Simulation summary

Q: What does r²SCAN+rVV10 give for the polar Pca2₁ phase of HfO2 with 6.25 cat.% In and compensating vacancies on 1.56% of O sites ((111)-oriented film at 0% biaxial strain, single Hf30In2O63 special quasirandom structure, lowest unconstrained polarization-switching path found for 32 formula units)?
A: The volume per cation site (at the transition state) is 33.67 Å³ and the calculated band gap (at the transition state) is 4.1 eV.

Q: What does r²SCAN+rVV10 give for w-ZnO:Co with Co at 4.17% of cation sites (stress-free, Zn46Co2O48 SQS supercell, one configuration)?
A: The volume per cation site is 23.41 Å³, the c/a ratio is 1.611, the mean internal parameter u is 0.3795 and the net spin moment of the cell (from a start with parallel spins) is 6 μB.

Task: estimate the r²SCAN+rVV10 result for non-polar orthorhombic (Pbcn) HfO2 with Gd on 6.25% of the cation sites and compensating vacancies on 1.56% of the O sites (clamped to the polar phase's (111) plane at +3% biaxial strain, in its own lowest orientation, one quasi-random Hf30Gd2O63 cell).
Answer: volume per cation site 36.40 Å³ and mean in-plane stress (positive if tensile) 4.9 GPa

Q: What does r²SCAN+rVV10 give for polar orthorhombic (Pca21) Hf0.5Zr0.5O2 with Ca on 6.25% of the cation sites and Ta on 12.5% of the cation sites (stress-free, one quasi-random Hf13Zr13Ta4Ca2O64 cell, uniform polarization reversal with oxygen crossing the cation planes, through Pbcm)?
A: The volume per cation site (at the transition state) is 32.85 Å³ and the calculated band gap (at the transition state) is 3.7 eV.

Q: What does r²SCAN+rVV10 give for antipolar orthorhombic (Pbca) ZrO2 with Sc on 6.25% of the cation sites and H on 3.12% of the anion sites (stress-free, one quasi-random Zr30Sc2O62H2 cell)?
A: The volume per cation site is 33.56 Å³.

Task: estimate the r²SCAN+rVV10 result for rock salt AlN with Sr on 4.17% of the cation sites and Hf on 4.17% of the cation sites (stress-free, one quasi-random Al44Sr2Hf2N48 cell).
Answer: volume per cation site 17.60 Å³

Q: What does r²SCAN+rVV10 give for zinc blende Zn0.67Mg0.33O with S on 8.33% of the anion sites (stress-free, one quasi-random Zn32Mg16O44S4 cell)?
A: The volume per cation site is 24.44 Å³.

Task: estimate the r²SCAN+rVV10 result for polar orthorhombic (Pca21) ZrO2 with Mg on 3.12% of the cation sites and Ta on 6.25% of the cation sites (stress-free, one quasi-random Zr29Ta2MgO64 cell, uniform polarization reversal with the polar and spacer layers swapping roles) (remark: the band's highest image may be no saddle; another path to the same state is lower).
Answer: volume per cation site (at the transition state) 36.18 Å³ and calculated band gap (at the transition state) 4.7 eV

Task: estimate the r²SCAN+rVV10 result for the polar Pca2₁ phase of Hf0.75Zr0.25O2 with 6.25 cat.% Mg and compensating vacancies on 3.12% of O sites (stress-free, Hf23Zr7Mg2O62 SQS supercell, one configuration).
Answer: volume per cation site 33.23 Å³ and mean polar displacement of the anions from their fluorite sites 0.249 Å

Task: estimate the r²SCAN+rVV10 result for the polar Pca2₁ phase of Hf0.5Zr0.5O2 with 12.5 cat.% Y and compensating vacancies on 3.12% of O sites ((001)-oriented film at 0% epitaxial strain, biaxial, one Hf14Zr14Y4O62 special quasirandom structure, uniform switching through the Pbcm phase, oxygen ions passing through the cation planes).
Answer: volume per cation site (at the transition state) 33.79 Å³ and calculated band gap (at the transition state) 3.7 eV

Task: estimate the r²SCAN+rVV10 result for polar orthorhombic (Pca21) ZrO2 with Sc on 6.25% of the cation sites and Cl on 3.12% of the anion sites (stress-free, one quasi-random Zr30Sc2O62Cl2 cell, uniform polarization reversal with the polar and spacer layers swapping roles).
Answer: volume per cation site (at the transition state) 35.21 Å³ and calculated band gap (at the transition state) 4.4 eV

Task: estimate the r²SCAN+rVV10 result for layered hexagonal ZnO co-doped with 16.7 cat% Na and 16.7 cat% Ga, held flat (stress-free, Zn32Na8Ga8O48 SQS supercell, one configuration).
Answer: volume per cation site 22.88 Å³ and c/a ratio 1.263

Q: What does r²SCAN+rVV10 give for cation-codoped polar orthorhombic ZrO2 containing Y (12.5% of cation sites) and W (6.25% of cation sites) (zero external stress, single Zr26Y4W2O64 SQS cell, concerted ferroelectric switching via tetragonal geometry) (remark: the tetragonal structure is distorted)?
A: The volume per cation site (at the transition state) is 34.82 Å³ and the calculated band gap (at the transition state) is 2.9 eV.

Task: estimate the r²SCAN+rVV10 result for cation-codoped polar orthorhombic ZrO2 containing Sr (6.25% of cation sites) and Nb (12.5% of cation sites) (at zero stress, one Zr26Nb4Sr2O64 SQS realization, spatially uniform switching, roles of polar and spacer layers exchanged).
Answer: volume per cation site (at the transition state) 34.48 Å³ and calculated band gap (at the transition state) 3.4 eV

Q: What does r²SCAN+rVV10 give for cation-codoped polar orthorhombic Hf0.5Zr0.5O2 containing Ga (6.25% of cation sites) and P (6.25% of cation sites) (stress-free, Hf14Zr14Ga2P2O64 SQS supercell, one configuration)?
A: The volume per cation site is 33.54 Å³ and the mean polar displacement of the anions from their fluorite sites is 0.203 Å.

Q: What does r²SCAN+rVV10 give for the polar Pca2₁ phase of Hf0.5Zr0.5O2 with 12.5 cat.% Sc and compensating vacancies on 3.12% of O sites ((111)-oriented film at +2% biaxial strain, single Hf14Zr14Sc4O62 special quasirandom structure, lowest unconstrained polarization-switching path found for 32 formula units) (remark: the polar phase is strongly distorted)?
A: The volume per cation site (at the transition state) is 33.75 Å³ and the calculated band gap (at the transition state) is 4.3 eV.

Q: What does r²SCAN+rVV10 give for cation-codoped polar orthorhombic Hf0.5Zr0.5O2 containing Si (3.12% of cation sites) and Ce (3.12% of cation sites) (zero external stress, single Hf15Zr15SiCeO64 SQS cell, concerted ferroelectric switching via tetragonal geometry) (remark: the tetragonal structure is distorted)?
A: The volume per cation site (at the transition state) is 33.86 Å³ and the calculated band gap (at the transition state) is 2.4 eV.

Q: What does r²SCAN+rVV10 give for polar Pca2₁ ZrO2 with cation-site Gd and anion-site F fractions of 12.5% and 6.25% respectively (at zero stress, one Zr28Gd4O60F4 SQS realization, spatially uniform switching, roles of polar and spacer layers exchanged) (remark: 4f levels left out)?
A: The volume per cation site (at the transition state) is 35.15 Å³ and the calculated band gap (at the transition state) is 4.3 eV.

Task: estimate the r²SCAN+rVV10 result for layered hexagonal (held flat) Al0.67Sc0.33N with Ca on 8.33% of the cation sites and Ti on 8.33% of the cation sites (stress-free, one quasi-random Al24Sc16Ti4Ca4N48 cell).
Answer: volume per cation site 23.13 Å³ and c/a ratio 1.245